DFT results

LaCsO2 (space group P6_3/mmc, #194) was studied in DFT-HSE06, where its average volume per atom equals 21.1 Å^3/atom.